First-principles data

- reaction SnHBr3(g) + e⁻ → SnBr3(g) + H⁻(g): ωB97M-V//ωB97X-D3(BJ) (remark: not checked against measurements) thermochemical reaction threshold ΔE(0 K) 2.06 eV
- anatase TiO2 (space group I41/amd, #141), Cu_Ti defect, charge +1, spin 2, about Cs symmetry, nucleus: O with 2 Ti at 1.91 to 1.93 Å and 1 Cu at 1.94 Å, 1.94 Å from the atom with the most spin: DD-PBE0 on HSE06 geometries (remark: a lower, rearranged state exists) isotropic ¹⁷O HFCC -15.6 MHz, A_dip(¹⁷O) (A∥ = A_iso + 2A_dip) -5.20 MHz, eQV_zz/h at the ¹⁷O nucleus -4.00 MHz, site spin magnetisation (Voronoi-cell integration) 0.132 electrons
- a-HfO2 with a surface OH coverage of 6.7 per nm², reaction O-H* + benzaldehyde → O-(benzaldehyde·H)*, 10 Pa gas pressure, 1.19 nm² cell: transition-state theory on r2SCAN+rVV10 (remark: this method missed its lab check on sticking probabilities; one patch of a glass that a learned potential made; the product can fall back, so it assumes a further step that takes 1 s; with estimated vibrations) log10 of the net rate per site in s⁻¹ at 150 °C, ignoring competing reactions -7.7, log10 of the net rate per site in s⁻¹ at 250 °C, ignoring competing reactions -7.7, log10 of the net rate per site in s⁻¹ at 350 °C, ignoring competing reactions -8.8, log10 of the net rate per site in s⁻¹ at 450 °C, ignoring competing reactions -9.6
- diamond cubic Si (space group Fd-3m), Co on Si's site, charge -1, spin 1, about Cs symmetry, nucleus: Si with 1 Co at 2.31 Å and 3 Si at 2.33 to 2.38 Å, 2.31 Å from the atom with the most spin, mean of 2 alike: DD-PBE0 on HSE06 geometries site spin magnetisation (Voronoi-cell integration) 0.053 electrons
- Si2 Ti1 (space group Cmcm, #63), v_Si defect: RPBE + transition-state theory with r2SCAN vibrations (remark: the same calculation in r2SCAN missed its lab check on diffusion in compounds) base-10 logarithm of the a-axis defect diffusivity in cm²/s at 300 °C -8.7
- aqueous conversion of [WO(C3H4O3)(OH)2(H2O)] (distorted octahedral, singlet, ligand bound by 1 alcohol O and 1 carboxyl O) to [WO(C3H4O3)(OH)2] (square pyramidal, singlet, ligand bound by 1 alcohol O and 1 carboxyl O), balanced by liquid water; ligand, in any protonation state: L-lactate: PBE0-D3(BJ)/SMD//B3LYP-D4 with no outer waters (remark: not checked against measurements) standard ΔG at 25 °C 7.8 kJ mol⁻¹
- α-cristobalite SiO2(101) with 4.9 single silanols per nm², C atom (in a molecule with no bond to the surface; bonded to O and 2 C) of intact adsorbed acetone, coverage 0.61 per nm²: HSE06 ΔSCF on r2SCAN+rVV10 geometries (remark: its lab check passed, but had no case like this; less sure, as electrons probably drifted into a level that the hole pulls down) C 1s core ionization energy (relative to the vacuum level of the surface with no adsorbate, calibrated using one experimental peak) 294.32 eV
- β-Si3N4(0001) with 6.0 OH and 6.0 NH per nm², reaction OH* + BuSH → SBu* + H2O (BuSH = butanethiol), 1.50 nm² cell, gas at 10 Pa: transition-state theory on ωB97M-V//r2SCAN+rVV10 (remark: r2SCAN+rVV10 missed its lab check on sticking probabilities; the slab has a lower form) log10 of the net rate per site in s⁻¹ at 150 °C, ignoring competing reactions -25.9, log10 of the net rate per site in s⁻¹ at 250 °C, ignoring competing reactions -21.3, log10 of the net rate per site in s⁻¹ at 350 °C, ignoring competing reactions -18.1, log10 of the net rate per site in s⁻¹ at 450 °C, ignoring competing reactions -15.8
- B2 Zr1 (space group P6/mmm, #191), Ni in solid solution, rich limits from the elemental reference phases or the onset of spontaneous vacancy formation, neglecting secondary compound phases: optB86b-vdW on r2SCAN geometries (remark: the same calculation in r2SCAN missed its lab check; may not be converged with the cell's size; this route is in doubt) equilibrium Ea for Zr-vacancy-assisted diffusion from the ground-state site, Zr-rich 13.68 eV, activation energy for Zr-vacancy-mediated diffusion at equilibrium under B-rich conditions, referenced to the most stable site 6.37 eV
- free pair of neutral phosphorus and lead atoms, state: lowest found, energy reference: free atoms: scalar-relativistic MP2 (remark: not checked against measurements; lacks spin-orbit coupling, which matters here) interaction potential at an internuclear distance of 1.6 Å 9.685 eV, interaction potential at an internuclear distance of 1.8 Å 2.044 eV, interaction potential at an internuclear distance of 2 Å -1.145 eV, interaction potential at an internuclear distance of 2.2 Å -2.176 eV
- CH adsorbed on Si-terminated PtSi(011) (axes b < a < c): rev-vdW-DF2 (remark: the surface itself rearranges) total net Bader charge summed over the adsorbate atoms -1.39 e, ΔWF on adsorption, 1.58 nm² per adsorbate -0.12 eV, maximum harmonic vibrational wavenumber of the adsorbate 3041 cm^-1
- SiH2Cl* → SiH2* + Cl* on the Si-terminated tetragonal MoSi2(112) surface: harmonic transition-state theory on rev-vdW-DF2 (remark: this method missed its lab check on barriers; the saddle is mainly another motion than the bond's breaking) log10(k1/s⁻¹), forward step, T = 200 °C 4.5, log10(k1/s⁻¹), forward step, T = 300 °C 5.8, log10(k1/s⁻¹), forward step, T = 400 °C 6.8, log10 of the backward rate constant in site⁻¹ s⁻¹ at 300 °C and unit coverages 2.0
- aqueous cleavage of the Si-O bond of Si(OH)3-OAs(OH)2 (a cluster model of arsenic-doped oxide) by acid hydrolysis with H3O⁺, 3 additional explicit water molecules, 1 M etchant, associative mechanism: ωB97M-V/C-PCM//B3LYP-D4 (remark: this method missed its lab check; the change with temperature is unreliable; probably too high, as the hydronium must stay beside the bond) log10 of the reaction rate per bond in 1/s from the Eyring equation at 80 °C with 1 M etchant -0.2, log10 of the reaction rate per bond in 1/s from the Eyring equation at 160 °C with 1 M etchant 0.2
- F on O's site in amorphous In-Ga oxide (In:Ga = 3:1), at an O site originally bonded to Ga at 1.82 Å, In at 2.23 Å, In at 2.24 Å: r2SCAN meta-GGA (remark: a learned potential made the glass; not checked against measurements; one site in one model; in a larger cell the conduction band may take its electrons) (-1/+1) CTL below the CBM -1.59 eV
- a 6-atom Al cluster on Al(111), unreacted with the surface: RPBE (remark: the same calculation in r2SCAN+rVV10 missed its lab check; a larger cell may hold a lower, longer shape) energy of the heaped or upright form less the flat-lying form 0.44 eV
- the reaction Al(N(CH3)3)* → Al* + N(CH3)3* on Al-terminated Al3Ta(110): RPBE//rev-vdW-DF2 Ea from the adsorbed reactant 0.18 eV
- C at the Σ9 (114)[1-10] symmetric tilt grain boundary in bcc Mo, 1.19 solute atoms per nm²: DFT (PBEsol) (remark: the same calculation in r2SCAN missed its lab check) ΔE_seg of the lowest-energy segregation site vs. the most stable bulk Mo site (negative = favourable) -2.77 eV
- Ga2O3 in the amorphous state, Ga atom (bonded to 5 O; 3.87 Å from the defect) at an O vacancy holding one H (charge -1; as H on metal; the missing O was bonded to 3 Ga; nearest metals Ga at 1.8 Å, Ga at 1.9 Å, Ga at 2.4 Å, Ga at 3.3 Å and Ga at 3.6 Å): r2SCAN meta-GGA (remark: such values missed their lab check; a learned potential made the glass; metals trap two of the electrons, and in HSE06 such forms are almost never as stable as charge +1; the sign means little, as η is near 1) ⁷¹Ga quadrupole coupling constant (C_Q) -16.3 MHz, asymmetry parameter η of the electric field gradient tensor 0.95
- O vacancy in amorphous Ga–Zn–O with a cation ratio Ga:Zn of 2:1, averaged across sites: HSE06 (relaxed in HSE06) + transition-state theory with r2SCAN prefactors (remark: a learned potential made the glass; not checked against measurements) log10 of the vacancy hop rate (s⁻¹), lowest-barrier hop, charge state +2, 100 °C 2.4, log10 of the vacancy hop rate (s⁻¹), lowest-barrier hop, charge state +2, 250 °C 5.5, log10 of the vacancy hop rate (s⁻¹), lowest-barrier hop, charge state +2, 400 °C 7.2
- the gas-phase reaction ZrCl3(NHiPr) → ZrCl3 + NHiPr: PBE0-D3(BJ) (remark: not checked against measurements) enthalpy of bond dissociation at 298 K 393.1 kJ mol⁻¹, reaction entropy at a temperature of 298 K and a pressure of 1 bar 186 J/(mol K)
- an N vacancy near the interface of Si2N2O on Si(001), 0.2 Å into the Si from interface 1, total charge +1, reaction: the N vacancy + H2 → 2 H on its cations: r2SCAN + harmonic transition-state theory (remark: one path at one site in one model; only H's modes are counted; no tunnelling; not checked against measurements) KIE (kH/kD) of the forward reaction at 125 °C 2.9, KIE (kH/kD) of the forward reaction at 400 °C 2.3, ratio of reverse rate constants for H and D, kr(H)/kr(D), at 125 °C 2.2, ratio of reverse rate constants for H and D, kr(H)/kr(D), at 400 °C 1.7
- SrTiO3 crystallized in a perovskite lattice, (001) film at +0.5% biaxial strain, space group Ima2: DFT (PBEsol) (remark: not checked against measurements; its symmetry isn't settled) deformation energy vs. the unstressed lattice 1.4 meV per formula unit, mean in-plane stress (positive for tension) 0.9 GPa
- free-standing (111) slab of polar orthorhombic (Pca21) ZrO2 with 3 cation layers, polar axis along c, 4 O per surface replaced by 2 F each, per 46 Å² cell: r2SCAN+rVV10 (remark: not checked against measurements; it may have no barrier to the lower form; only metastable) cation layer 1–2 spacing change vs. bulk (layer 1 at the positive polar face) 7.9 %, cation layer 2–3 spacing change vs. bulk (layer 1 at the positive polar face) 4.6 %
- Ir(111) with a quarter monolayer of O adsorbed at fcc hollows in a (2×2) pattern, Br atom (bonded to Br, and to Ir of the surface) of intact adsorbed Br2, surface coverage 0.98 nm⁻²: PBEsol ΔSCF on r2SCAN+rVV10 geometries (remark: not checked against measurements; at best metastable, as a reacted form is lower) Br 3d5/2 BE shift vs. Br bound to Br in Br2(g), with the adsorbate-free surface's work function added -2.80 eV